DFT results

Q: What does mBEEF give for neutral Zr on the Sr site in ZrAg2Sr2S5 in C2/m (30-site supercell, all Δμ = 0 relative to the elemental phases)?
A: The formation energy is 2.9 eV.

Task: estimate the MS1 result for a neutral Rh vacancy (site 2 of 4) in Rh8Pt3 in C2/m (33-atom cell, Rh-rich) (remark: doubtful: it includes the strain energy of another functional's geometry).
Answer: formation energy 1.6 eV

Task: estimate the PET-OMat-S (machine-learned potential) result for the neutral S vacancy (site 5 of 6) in a sheet of Sb3AsS6 (40-site supercell, all Δμ = 0 relative to the elemental phases).
Answer: formation energy 1.1 eV

Q: What does MS1 give for the neutral As vacancy (site 4 of 4) in AlIn5P2As4 in P3m1 (48-site supercell, all Δμ = 0 relative to the elemental phases) (remark: doubtful: it includes the strain energy of another functional's geometry)?
A: The formation energy is 2.6 eV.

Q: What does r²SCAN give for the neutral O vacancy (4-fold site) in V2MnBaLi2O8 in P-3 (42-site supercell, all Δμ = 0 relative to the elemental phases)?
A: The formation energy is 5.6 eV.

Task: estimate the GGA-PBEsol result for neutral As on the Al site (site 2 of 2) in ordered AlAs0.25Sb0.75 in I-42m (32-site supercell, all Δμ = 0 relative to the elemental phases).
Answer: formation energy 1.5 eV

Task: estimate the SevenNet-l3i5 (machine-learned potential) result for a neutral O interstitial in YRh3Cu2 in P6/mmm (36-atom cell, from the pure elements).
Answer: formation energy -1.3 eV

Task: estimate the GGA-PBEsol result for the neutral Sr vacancy (next to 12 Pd, 3 Sr and 1 Y) in Pd8YSr3 in Cm (36-site supercell, all Δμ = 0 relative to the elemental phases).
Answer: formation energy 1.4 eV

Task: estimate the PBEsol+D3(BJ) result for a neutral Be vacancy in BeSe in P4/nmm (64-atom cell, Se-rich) (remark: doubtful: it includes the strain energy of another functional's geometry).
Answer: formation energy 1.9 eV

Q: What does HSE give for a neutral interstitial Li atom in Al2S3 in R-3 (in the aluminum-rich limit, using a cell of 70 atoms) (remark: doubtful: it includes the strain energy of another functional's geometry)?
A: The formation energy is -0.1 eV.

Q: What does rev-vdW-DF2 give for the neutral Sn vacancy (site 1 of 3) in Sn4IrPd3La2 in P-4m2 (30-site supercell, all Δμ = 0 relative to the elemental phases) (remark: doubtful: it includes the strain energy of another functional's geometry)?
A: The formation energy is 0.8 eV.

Q: What does GGA-PBEsol give for the neutral Ba vacancy in InBaO3 in Pm-3m (35-site supercell, all Δμ = 0 relative to the elemental phases)?
A: The formation energy is 9.3 eV.